Calculated properties

Task: estimate the TASK result for a Ga dangling bond (backed by two As and one O) with Si in place of the Ga near the interface of Al2O3 on cation-terminated In0.5Ga0.5As(001) (0.3 Å into the In0.5Ga0.5As from interface 2, the lower cation-terminated (001) face of In0.5Ga0.5As against Al2O3) (remark: one site in one model; shallow levels aren't counted).
Answer: stable charge state q at E$_F$ = E$_V$ (In$_{0.5}$Ga$_{0.5}$As) 2 e and charge state with the lowest formation energy for E$_F$ at the CBM of In$_{0.5}$Ga$_{0.5}$As 0.00 e